AM05 predicts that Zn2BeS3 (Imm2, #44) (remark: doubtful: it includes the strain energy of another functional's geometry) has an E_f of -0.8 eV per atom.
r2SCAN+D3(BJ)-ATM+SOC gives AcCsSeTe (R3m, #160) an E_f of -1.9 eV per atom.
DFT (LDA) predicts that RuMnCo2Sc2Ge4 (C222, #21) (remark: not the ground state; doubtful) has an E_f of -0.5 eV per atom.
DFT-PBEsol predicts that GaTa2C (R3m, #160) has an E_f of -0.6 eV per atom.
r2SCAN+D3(BJ) predicts that TiZrS4Br4 (C2, #5) has an E_f of -1.4 eV per atom.
DFT-r2SCAN predicts that Al3BP3Sb (Amm2) has an E_f of -0.4 eV per atom.
PET-MAD-S 1.6+D3(BJ) (machine-learned potential) predicts that Hg2As3Br (C2/c, #15) has an E_f of -0.3 eV per atom.
SevenNet-0 (machine-learned potential) predicts that chalcopyrite copper indium telluride has an E_f of -0.3 eV per atom. In experiments on it, the formation enthalpy is -107.1 kJ/mol.
MACE-MPA-0+D3(BJ) (machine-learned potential) predicts that Hg3CdZn2O6 (P1, #1) has an E_f of -0.9 eV per atom.
DFT-PBEsol predicts that CdKP (P4/nmm, #129) has an E_f of -0.4 eV per atom.
r2SCAN+D3(BJ) gives ScIn3O6 (R-3, #148) an E_f of -2.3 eV per atom.
SG4 predicts that Rh2HfLa (P4/mmm, #123) has an E_f of -0.7 eV per atom.
PET-OMat-S (machine-learned potential) gives InGa2Al2N5 (I-4m2) an E_f of -0.7 eV per atom.
DFT-HSE06 predicts that Zr3Ti3MgSe2 (P-62m) (remark: doubtful: it includes the strain energy of another functional's geometry) has an E_f of -0.6 eV per atom.
DFT-PBEsol predicts that Ga4PAs2Sb (I-4, #82) has an E_f of -0.3 eV per atom.
DFT-HSE06 gives InBPAs (Pmm2, #25) (remark: doubtful: it includes the strain energy of another functional's geometry) an E_f of 0.1 eV per atom.